Simulation summary

We ran r2SCAN on indium niobate in C2/m and found that its Debye temperature from elastic wave velocities is 410.8 K. When CuMn2As2O8 in P-1 is calculated with PBEsol, the Debye temperature from elastic wave velocities is 346.6 K. When Li2MgZnAs2 in P-4m2 is calculated with PBEsol, the Debye temperature from elastic wave velocities is 401.4 K. We ran PBEsol on B4AlP3As2 in R3m and found that its Debye temperature from elastic wave velocities is 671.5 K. We ran MACE-MPA-0 (machine-learned potential) on ordered Ga0.2Al0.8As in I-4 and found that its Debye temperature from elastic wave velocities is 347.5 K. When Li6BiSb in Pmmn (superlattice with a 2 + 2 repeat) is calculated with PBEsol, the Debye temperature from elastic wave velocities is 303.5 K. We ran PBEsol on Y2Ir2Ga in Immm and found that its Debye temperature from elastic wave velocities is 251.3 K. We ran Stillinger-Weber (force field) on CdZn3STe3 in Amm2 and found that its Debye temperature from elastic wave velocities is 235.3 K. When Hg2Zn4S3Se3 in P3m1 is calculated with PBEsol, the Debye temperature from elastic wave velocities is 233.7 K. We ran HSE06 on BaNiAs in P-6m2 and found that its Debye temperature from elastic wave velocities is 236.8 K. We ran PET-OMAD-S (machine-learned potential) on ordered Sn0.2Si0.8C in Imm2 and found that its Debye temperature from elastic wave velocities is 845.9 K. We ran PET-MAD-S 1.6 (machine-learned potential) on Ga4AlP2N2Sb in Imm2 and found that its Debye temperature from elastic wave velocities is 430.2 K. We ran HISS on Cs2GeCl5Br in I4mm and found that its Debye temperature from elastic wave velocities is 130.2 K. We ran HSE06 on CuYIn in P63/mmc and found that its Debye temperature from elastic wave velocities is 299.1 K. When cesium tellurate in I4/mmm is calculated with PBEsol (remark: doubtful: it relaxed to a cell whose proportions differ from the given one's by over 8%), the Debye temperature from elastic wave velocities is 277.3 K. When calcium metatantalate in C2/m is calculated with r2SCAN, the Debye temperature from elastic wave velocities is 403.4 K.